Computed values

scalar-relativistic Hartree-Fock predicts that an isolated pair of neutral Zr and Cs atoms (lowest electronic state found, relative to the separate atoms) (remark: not checked against measurements) has a pair potential V(r) at r = 0.35 Å of 8467.9 eV, a pair potential V(r) at r = 0.4 Å of 5819.8 eV, a pair potential V(r) at r = 0.45 Å of 4187.4 eV, a pair potential V(r) at r = 0.5 Å of 3118.8 eV, a pair potential V(r) at r = 0.6 Å of 1808.1 eV and a pair potential V(r) at r = 0.7 Å of 1062.6 eV.
scalar-relativistic PBE0 gives the K–Mo pair (neutral atoms, isolated) (lowest electronic state found, relative to the separate atoms) (remark: not checked against measurements) a pair potential V(r) at r = 2 Å of 3.101 eV, a pair potential V(r) at r = 2.2 Å of 1.612 eV, a pair potential V(r) at r = 2.4 Å of 0.721 eV, a pair potential V(r) at r = 2.6 Å of 0.143 eV, a pair potential V(r) at r = 2.8 Å of -0.223 eV and a pair potential V(r) at r = 3 Å of -0.437 eV.
scalar-relativistic PBE0 predicts that the Mo–Cd pair (neutral atoms, isolated) (lowest electronic state found, relative to the separate atoms) (remark: not checked against measurements) has a pair potential V(r) at r = 2.4 Å of 0.529 eV, a pair potential V(r) at r = 2.6 Å of -0.045 eV and a pair potential V(r) at r = 2.8 Å of -0.263 eV.
scalar-relativistic PBE0 gives an isolated pair of neutral Cr and Ag atoms (lowest electronic state found, relative to the separate atoms) (remark: not checked against measurements) a pair potential V(r) at r = 1.2 Å of 54.36 eV, a pair potential V(r) at r = 1.3 Å of 36.22 eV, a pair potential V(r) at r = 1.4 Å of 23.52 eV, a pair potential V(r) at r = 1.5 Å of 15.31 eV, a pair potential V(r) at r = 1.6 Å of 9.891 eV and a pair potential V(r) at r = 1.8 Å of 3.671 eV.
scalar-relativistic PBE0 predicts that the Sr–Ag pair (neutral atoms, isolated) (lowest electronic state found, relative to the separate atoms) (remark: not checked against measurements) has a pair potential V(r) at r = 1.3 Å of 54.25 eV, a pair potential V(r) at r = 1.4 Å of 35.94 eV, a pair potential V(r) at r = 1.5 Å of 23.96 eV, a pair potential V(r) at r = 1.6 Å of 15.98 eV, a pair potential V(r) at r = 1.8 Å of 7.035 eV and a pair potential V(r) at r = 2 Å of 2.871 eV.
scalar-relativistic r2SCAN predicts that the Tc–Ta pair (neutral atoms, isolated) (lowest electronic state found, relative to the separate atoms) (remark: not checked against measurements; r2SCAN's free Tc atom has a configuration that isn't the lowest in CCSD(T); lacks spin-orbit coupling, which matters here) has a pair potential V(r) at r = 1.1 Å of 123.2 eV, a pair potential V(r) at r = 1.2 Å of 71.33 eV, a pair potential V(r) at r = 1.3 Å of 39.67 eV, a pair potential V(r) at r = 1.4 Å of 20.29 eV, a pair potential V(r) at r = 1.5 Å of 8.562 eV and a pair potential V(r) at r = 1.6 Å of 1.656 eV.
scalar-relativistic Hartree-Fock gives the K–Rb pair (neutral atoms, isolated) (lowest electronic state found, relative to the separate atoms) (remark: not checked against measurements) a pair potential V(r) at r = 0.6 Å of 757.5 eV, a pair potential V(r) at r = 0.7 Å of 481.0 eV, a pair potential V(r) at r = 0.8 Å of 321.7 eV, a pair potential V(r) at r = 0.9 Å of 218.7 eV, a pair potential V(r) at r = 1 Å of 148.9 eV and a pair potential V(r) at r = 1.1 Å of 104.8 eV.
scalar-relativistic ωB97M-V gives the Y–Pd pair (neutral atoms, isolated) (lowest electronic state found, relative to the separate atoms) (remark: not checked against measurements) a pair potential V(r) at r = 0.3 Å of 10663.6 eV, a pair potential V(r) at r = 0.35 Å of 7269.3 eV, a pair potential V(r) at r = 0.4 Å of 5136.1 eV, a pair potential V(r) at r = 0.45 Å of 3608.2 eV, a pair potential V(r) at r = 0.5 Å of 2609.3 eV and a pair potential V(r) at r = 0.6 Å of 1478.8 eV.
scalar-relativistic PBE0 predicts that the V–Sr pair (neutral atoms, isolated) (lowest electronic state found, relative to the separate atoms) (remark: not checked against measurements) has a pair potential V(r) at r = 1.2 Å of 52.16 eV, a pair potential V(r) at r = 1.3 Å of 34.27 eV, a pair potential V(r) at r = 1.4 Å of 22.60 eV, a pair potential V(r) at r = 1.5 Å of 14.94 eV, a pair potential V(r) at r = 1.6 Å of 9.826 eV and a pair potential V(r) at r = 1.8 Å of 4.188 eV.
scalar-relativistic PBE0 gives the F–Re pair (neutral atoms, isolated) (lowest electronic state found, relative to the separate atoms) (remark: not checked against measurements) a pair potential V(r) at r = 0.2 Å of 10503.4 eV, a pair potential V(r) at r = 0.25 Å of 6454.7 eV, a pair potential V(r) at r = 0.3 Å of 4164.2 eV, a pair potential V(r) at r = 0.35 Å of 2765.5 eV, a pair potential V(r) at r = 0.4 Å of 1905.7 eV and a pair potential V(r) at r = 0.45 Å of 1355.3 eV.
scalar-relativistic CCSD(T) gives an isolated pair of neutral Zn and Kr atoms (lowest electronic state found, relative to the separate atoms) (remark: not checked against measurements) a pair potential V(r) at r = 2.4 Å of 1.130 eV, a pair potential V(r) at r = 2.6 Å of 0.669 eV, a pair potential V(r) at r = 2.8 Å of 0.389 eV, a pair potential V(r) at r = 3 Å of 0.219 eV, a pair potential V(r) at r = 3.25 Å of 0.098 eV and a pair potential V(r) at r = 3.5 Å of 0.036 eV.
scalar-relativistic ωB97M-V gives an isolated pair of neutral H and Os atoms (lowest electronic state found, relative to the separate atoms) (remark: not checked against measurements) a pair potential V(r) at r = 0.3 Å of 508.7 eV, a pair potential V(r) at r = 0.35 Å of 350.1 eV and a pair potential V(r) at r = 0.4 Å of 248.4 eV.